First-principles data

r2SCAN+rVV10 run on orthorhombic P(010) on a tetragonal Sr2ZnN2(001) substrate finished: work of separation per unit area = 0.721 J m-2, shortest nearest-neighbor distance across the interface = 3.28 angstrom, dipole potential step across the interface = 2.70 eV
r2SCAN+rVV10 run on F-43m GaAs(100) on I-42m Cu2ZnGeSe4(001) finished: work of separation per unit area = 1.33 J m-2, shortest nearest-neighbor distance across the interface = 2.32 angstrom, dipole potential step across the interface = 0.445 eV
r2SCAN+rVV10 run on orthorhombic RuP2(010) on a monoclinic Lu2WO6(100) substrate finished: work of separation per unit area = 0.831 J m-2, shortest nearest-neighbor distance across the interface = 1.59 angstrom, dipole potential step across the interface = 1.55 eV
r2SCAN+rVV10 run on cubic SrZrO3(110) on a cubic RbI(110) substrate finished: work of separation per unit area = 0.562 J m-2, shortest nearest-neighbor distance across the interface = 2.82 angstrom, dipole potential step across the interface = 0.556 eV
r2SCAN+rVV10 run on P63/mmc Ti(0001) on P63/mmc C(0001) finished: work of separation per unit area = 2.11 J m-2, shortest nearest-neighbor distance across the interface = 2.19 angstrom, Φ(Ti) − Φ(C) = 0.332 eV
r2SCAN+rVV10 run on Nb-terminated 211 MAX-structured Nb2AlC(0001)–Na(110) interface finished: interface separation energy = 1.47 J m-2, work of adhesion (capped at twice the metal surface energy) = 0.526 J m-2, angle of contact = 0 °, interlayer distance at the interface = 2.88 angstrom
r2SCAN+rVV10 run on hexagonal Mg(10-11) on a trigonal Te(10-10) substrate (remark: this method failed a lab check: work of separation) finished: work of separation per unit area = 1.32 J m-2
r2SCAN+rVV10 run on monoclinic ZrO2(110) on a trigonal Te(10-10) substrate finished: work of separation per unit area = 0.465 J m-2, shortest nearest-neighbor distance across the interface = 2.23 angstrom, dipole potential step across the interface = -0.322 eV
r2SCAN+rVV10 run on Im-3m Mo(100) on Pm-3n Mo3Si(100) finished: work of separation per unit area = 5.00 J m-2, shortest nearest-neighbor distance across the interface = 2.45 angstrom, Φ(Mo) − Φ(Mo3Si) = -0.0137 eV
r2SCAN+rVV10 run on cubic KI(100) on a tetragonal SnO2(100) substrate finished: work of separation per unit area = 0.493 J m-2, shortest nearest-neighbor distance across the interface = 2.59 angstrom, dipole potential step across the interface = -1.73 eV
r2SCAN+rVV10 run on monoclinic MoO2(100) on a cubic Cu(111) substrate, lattice match 3 finished: work of separation per unit area = 1.45 J m-2, shortest nearest-neighbor distance across the interface = 1.95 angstrom, Φ(MoO2) − Φ(Cu) = -0.541 eV
r2SCAN+rVV10 run on cubic Au(100) on an orthorhombic PtO2(110) substrate (remark: this method failed a lab check: work of separation) finished: work of separation per unit area = 1.79 J m-2
r2SCAN+rVV10 run on cubic Mo(100) on a tetragonal Fe2B(001) substrate finished: work of separation per unit area = 5.15 J m-2, shortest nearest-neighbor distance across the interface = 2.06 angstrom, Φ(Mo) − Φ(Fe2B) = -1.57 eV
r2SCAN+rVV10 run on tetragonal In(110) on a cubic Cu15Si4(100) substrate finished: work of separation per unit area = 1.97 J m-2, shortest nearest-neighbor distance across the interface = 2.59 angstrom, Φ(In) − Φ(Cu15Si4) = -0.581 eV
r2SCAN+rVV10 run on RuAl(110) on NaF(001) (rock salt structure) (remark: this method failed a lab check: a work of adhesion's change between two substrates) finished: interface separation energy = 0.390 J m-2, work of adhesion (capped at twice the metal surface energy) = 0.391 J m-2, angle of contact = 149 °
r2SCAN+rVV10 run on cubic TiN(100) on a cubic SrN2O6(100) substrate (remark: this method failed a lab check: work of separation) finished: work of separation per unit area = 1.24 J m-2
r2SCAN+rVV10 run on P63/mmc LiO(11-20) on R3m RbIO3(11-20), fit 2 finished: work of separation per unit area = 0.727 J m-2, shortest nearest-neighbor distance across the interface = 1.84 angstrom, dipole potential step across the interface = -0.0885 eV
r2SCAN+rVV10 run on tetragonal TiAl(110) on a rhombohedral NaInS2(10-14) substrate (remark: this method failed a lab check: work of separation) finished: work of separation per unit area = 1.51 J m-2
r2SCAN+rVV10 run on cubic SiGe(110) on a cubic RbCaF3(110) substrate finished: work of separation per unit area = 0.955 J m-2, shortest nearest-neighbor distance across the interface = 1.70 angstrom, dipole potential step across the interface = 1.80 eV
r2SCAN+rVV10 run on cubic InSb(100) on a monoclinic Al2O3(100) substrate finished: work of separation per unit area = 0.305 J m-2, shortest nearest-neighbor distance across the interface = 2.77 angstrom, dipole potential step across the interface = 0.572 eV
r2SCAN+rVV10 run on tetragonal ZrO2(100) on a rhombohedral KErTe2(10-11) substrate finished: work of separation per unit area = 0.493 J m-2, shortest nearest-neighbor distance across the interface = 2.79 angstrom, dipole potential step across the interface = 0.674 eV
r2SCAN+rVV10 run on hexagonal V2AlC(0001) on an orthorhombic GeAsSe(001) substrate (remark: this method failed a lab check: work of separation) finished: work of separation per unit area = 2.38 J m-2
r2SCAN+rVV10 run on cubic Ni3Si(111) on an orthorhombic YSi(010) substrate finished: work of separation per unit area = 2.83 J m-2, shortest nearest-neighbor distance across the interface = 2.33 angstrom, Φ(Ni3Si) − Φ(YSi) = 2.55 eV
r2SCAN+rVV10 run on orthorhombic Ca3Ti2O7(100) on an orthorhombic HfGeTe4(010) substrate finished: work of separation per unit area = 0.303 J m-2, shortest nearest-neighbor distance across the interface = 2.67 angstrom, dipole potential step across the interface = -0.939 eV